DFT results

Q: What does hybrid DFT (HSE06) give for La₃Ir₃O₁₁ (Pn3̄)?
A: The max. abs. magnetic moment per Ir atom (within atomic spheres) is 0.62 μB and the max. abs. magnetic moment per O atom (within atomic spheres) is 0.24 μB.